Simulation summary

1. CaMg$_{2}$Ni$_{9}$ [R-3m]: r²SCAN shear modulus G 69 GPa, Young's modulus 176 GPa
2. AgGeAsSe [R3m]: r²SCAN ρ$_{calc}$ 5.61 g/cc, decomposition energy ΔE$_{d}$ (compound minus competing phases) 78 meV per atom, energy of cohesion 3.12 eV/atom, N(E$_{F}$) 0.11 per eV per atom
3. Pa$_{2}$AuAl$_{3}$ [P6$_{3}$/mmc]: r²SCAN shear modulus G 77 GPa, Young's modulus 188 GPa
4. Sc$_{4}$Bi$_{3}$Te [Cmmm]: r2SCAN+rVV10 magnetic moment per atom 0.00 μ_B/atom
5. ScZr$_{5}$N$_{6}$ [C2/m], isolated Hg solute atom: r²SCAN solution energy of Hg 3.89 eV, mercury solution energy E$_{sol}$ at saturation 3.89 eV, ΔV$_{rel}$(Hg) 4.5 Å³
6. ScNiSn [Pnma]: r²SCAN B$_{0}$ 109 GPa
7. BiInSe$_{3}$ [R3m]: r2SCAN+rVV10 heat of formation -0.55 eV/atom
8. (10-11)-oriented CoGa$_{15}$Si$_{16}$O$_{48}$ surface [P31m]: r²SCAN (remark: may be polar) surface formation energy 1.25 J/m^2
9. AcIr2Ga4 [Pnma], (001) surface: r²SCAN work function φ 3.67 eV
10. arsenopyrite-type RuSbTe: HSE06 theoretical band gap 1.09 eV [measured: band gap = 0.5 eV]
11. cotunnite-type SnCl$_{2}$ [Pnma], H interstitial (H$_\text{i}$): r2SCAN+rVV10, against HSE06's band edges depth of the deepest CTL from the closest band edge 1.81 eV, donor level below the CBM 1.81 eV, acceptor ionization energy 2.09 eV, formation energy of H_i⁺ at the VBM -0.38 eV
12. TiTe$_{3}$ [P2$_{1}$/m]: rev-vdW-DF2 ρ$_{calc}$ 6.65 g/cc, decomposition energy ΔE$_{d}$ (compound minus competing phases) 26 meV per atom, N(E$_{F}$) 0.39 per eV per atom